| Crystal | System | Functional | Remark | Result |
|---|---|---|---|---|
| H-free amorphous silicon oxycarbide with 9 at.% C (Si$_{42}$C$_{10}$O$_{64}$ model) | reaction Si-O + H2S → Si-SH + H-O of one molecule with one Si-O bond, representative scissile bond of 1.67 Å, attacked Si center bearing 3 O and 1 C, departing O 2-fold coordinated by Si with a bond angle of 131° | PBE0-D3(BJ) on r2SCAN+rVV10 geometries | the glass is a bond-switching model | calculated E$_{g}$(Γ) before the molecule arrives 6.71 eV; calculated E$_{g}$(Γ) of the cell in the reactant complex 5.85 eV; calculated E$_{g}$ (supercell, Γ, product state) 6.39 eV |
| a-LaAlO$_{3}$ | reaction La-O + CH3OH → La-OCH3 + H-O of one molecule with one La-O bond, for one 2.45 Å bond chosen for a low-energy transition state, attacked La bonded to 7 O, leaving O bonded to 1 Al and 2 La at 96° and 122° to that bond | PBE0-D3(BJ) on r2SCAN+rVV10 geometries | a learned potential made the glass; the molecule falls apart with no barrier; the attacked bond doesn't fully break | calculated E$_{g}$ (supercell, Γ, product state) 6.20 eV |
| organosilicate glass (SiCOH) with CH3/Si = 1/3 (Si$_{30}$C$_{10}$O$_{55}$H$_{30}$ model) | reaction Si-O + CH3OH → Si-OCH3 + H-O of one molecule with one Si-O bond, representative scissile bond of 1.64 Å, attacked Si center bearing 3 O and 1 C, departing O 2-fold coordinated by Si with a bond angle of 132° | PBE0-D3(BJ) on r2SCAN+rVV10 geometries | the glass is a bond-switching model | calculated E$_{g}$(Γ) before the molecule arrives 7.95 eV; calculated E$_{g}$(Γ) of the cell in the reactant complex 7.28 eV; calculated Γ-point band gap of the cell at the transition state 7.26 eV; calculated E$_{g}$ (supercell, Γ, product state) 7.91 eV |
| a-AlN | reaction Al-N + H2S → Al-SH + H-N of one molecule with one Al-N bond, one typical site: 1.9 Å bond, attacked Al with 4 N neighbors, leaving N with 4 Al neighbors, angles to the bond 112°, 116° and 121° | r2SCAN+rVV10 | a learned potential made the glass | calculated E$_{g}$(Γ) before the molecule arrives 2.92 eV |
| a-Al$_{2}$SiO$_{5}$ | reaction Al-O + HCl → Al-Cl + H-O of one molecule with one Al-O bond, one representative bond of length 1.75 Å between the attacked Al (bound to 4 O) and the departing O (bound to 1 Si and 2 Al, at 116° and 150° to the bond) | PBE0-D3(BJ) on r2SCAN+rVV10 geometries | a learned potential made the glass | calculated E$_{g}$(Γ) before the molecule arrives 6.51 eV; calculated E$_{g}$(Γ) of the cell in the reactant complex 6.50 eV |
| BPSG with an atomic ratio B:P:Si = 3:2:14 (modeled as Si$_{28}$B$_{6}$P$_{4}$O$_{75}$) | reaction B-O + HBr → B-Br + H-O of one molecule with one B-O bond, at one 1.38 Å bond between the attacked B (bonded to 3 O) and the leaving O (bonded to 1 B and 1 Si, bond angle 127°), selected for its low transition state | PBE0-D3(BJ) on r2SCAN+rVV10 geometries | the glass is a bond-switching model | calculated E$_{g}$(Γ) before the molecule arrives 7.73 eV; calculated E$_{g}$(Γ) of the cell in the reactant complex 6.79 eV; calculated Γ-point band gap of the cell at the transition state 6.38 eV; calculated E$_{g}$ (supercell, Γ, product state) 7.10 eV |
| BSG dielectric containing four boron atoms per 15 silicon atoms (represented by Si$_{30}$B$_{8}$O$_{72}$) | reaction B-O + HCl → B-Cl + H-O of one molecule with one B-O bond, at one 1.37 Å bond between the attacked B (bonded to 3 O) and the leaving O (bonded to 1 B and 1 Si, bond angle 130°), selected for its low transition state | PBE0-D3(BJ) on r2SCAN+rVV10 geometries | the glass is a bond-switching model; the attacked bond doesn't fully break | calculated Γ-point band gap of the cell at the transition state 7.20 eV; calculated E$_{g}$ (supercell, Γ, product state) 7.45 eV |
| amorphous Zr2Al2O7 | reaction Zr-O + HCl → Zr-Cl + H-O of one molecule with one Zr-O bond, at one 2.17 Å bond picked as typical, with the attacked Zr bonded to 8 O, and the leaving O to 1 Al and 2 Zr at angles of 97° and 112° to the bond | PBE0-D3(BJ) on r2SCAN+rVV10 geometries | a learned potential made the glass | calculated E$_{g}$(Γ) before the molecule arrives 6.10 eV |
| hydrogenated amorphous carbon (a-C:H, 36 at.% H, C$_{96}$H$_{54}$ cell) | reaction C=C + HBr → C(Br)-CH of one molecule with one C=C bond, at one 1.35 Å bond picked for a low transition state, with the attacked C bonded to 1 H and 2 C, and the double bond's other C to 1 H and 2 C at angles of 118° and 125° to the bond | PBE0-D3(BJ) on r2SCAN+rVV10 geometries | the glass is a bond-switching model; the highest of 2 saddles | calculated Γ-point band gap of the cell at the transition state 1.99 eV |
| a-Ga$_{2}$O$_{3}$ | reaction Ga-O + NH3 → Ga-NH2 + H-O of one molecule with one Ga-O bond, at a typical 1.88 Å bond making Ga–O–Ga angles of 123° and 136°, target Ga bonded to 4 O, leaving O to 3 Ga | PBE0-D3(BJ) on r2SCAN+rVV10 geometries | a learned potential made the glass | calculated E$_{g}$(Γ) before the molecule arrives 4.52 eV; calculated E$_{g}$(Γ) of the cell in the reactant complex 4.49 eV |
| a-TiO$_{2}$ | reaction Ti-O + HCl → Ti-Cl + H-O of one molecule with one Ti-O bond, single site chosen for a low-energy TS and product: bond length 2.08 Å, Ti under attack bound to 5 O, departing O bound to 2 Ti with a bond angle of 143° | PBE0-D3(BJ) on r2SCAN+rVV10 geometries | a learned potential made the glass | calculated E$_{g}$(Γ) before the molecule arrives 4.97 eV |
| a-InGaZnO$_{4}$ | reaction In-O + HF → In-F + H-O of one molecule with one In-O bond, for one 2.12 Å bond chosen for a low-energy transition state, attacked In bonded to 6 O, leaving O bonded to 1 Zn and 2 In at 116° and 138° to that bond | PBE0-D3(BJ) on r2SCAN+rVV10 geometries | a learned potential made the glass; the molecule falls apart with no barrier; the attacked bond doesn't fully break | calculated E$_{g}$ (supercell, Γ, product state) 3.29 eV |